First-principles data

Q: What does r²SCAN give for the La-Rh-Zn compound La2RhZn (P21/m)?
A: The volume is 25.9 Å3/atom.

Q: What does r²SCAN give for Mg15Te4Se11 (P21)?
A: The volume is 28.1 Å3/atom.

Q: What does r²SCAN give for the strontium beryllium tantalum oxide Sr7BeTa32O88 (C2) (no spin)?
A: The volume is 13.1 Å3/atom.

Task: estimate the r²SCAN result for the Hf-Sn compound Hf2Sn (C2/m).
Answer: volume 22.0 Å3/atom

Task: estimate the r²SCAN result for CsSrMnCrN4 (Pbcm).
Answer: volume 16.8 Å3/atom

Q: What does r2SCAN+rVV10 give for PaO(BO3) (Pmma)?
A: The volume is 15.2 Å3/atom.

Q: What does r2SCAN0 give for Sr3Y8MnF32 (Pm)?
A: The volume is 12.9 Å3/atom.

Q: What does r2SCAN+rVV10 give for the indium gallium arsenide In2GaAs3 (Cmc21)?
A: The volume is 26.1 Å3/atom.

Q: What does r²SCAN give for the nickel rhodium selenide Ni3RhSe8 (R-3)?
A: The volume is 18.2 Å3/atom.

Q: What does r²SCAN give for the cadmium hafnium oxide CdHfO3 (R3c)?
A: The volume is 12.8 Å3/atom.

Q: What does r²SCAN give for the Mg-Ir-Zn compound Mg2Ir2Zn (I4/mmm)?
A: The volume is 15.2 Å3/atom.

Task: estimate the r²SCAN result for the titanium aluminum carbide Ti3AlC4 (Pm-3m).
Answer: volume 10.0 Å3/atom

Q: What does r2SCAN+rVV10 give for the Sc-Ni-Al compound Sc2NiAl (Fm-3m) (no spin)?
A: The volume is 17.5 Å3/atom.

Task: estimate the r2SCAN+rVV10 result for the potassium mercury thallium telluride K9Hg5TlTe5 (I-4).
Answer: volume 34.1 Å3/atom

Q: What does r²SCAN give for KMg4P3 (Cmcm)?
A: The volume is 22.6 Å3/atom.

Q: What does r²SCAN give for the Ni-Cu-Al compound NiCu2Al3 (R3m)?
A: The volume is 13.7 Å3/atom.

Q: What does r2SCANh give for Sr23CePoTe7O48 (P1)?
A: The volume is 15.0 Å3/atom.

Q: What does SCAN give for Cu4Al4TeS7 (Pm)?
A: The volume is 19.5 Å3/atom.

Task: estimate the r²SCAN result for Sr6Zr2SnO10S2 (P-1).
Answer: volume 16.7 Å3/atom

Task: estimate the r2SCAN+rVV10 result for the cadmium indium fluoride CdInF3 (P4/nmm).
Answer: volume 15.1 Å3/atom

Task: estimate the r²SCAN result for LiSiSe2 (P2/m).
Answer: volume 22.3 Å3/atom

Q: What does r2SCAN+rVV10 give for Ga3IO8 (P-421m)?
A: The volume is 10.3 Å3/atom.

Q: What does r²SCAN give for Pt2GeSi (P21)?
A: The volume is 17.1 Å3/atom.

Q: What does r²SCAN give for TcSn15Ge8Si7Te (P1)?
A: The volume is 28.2 Å3/atom.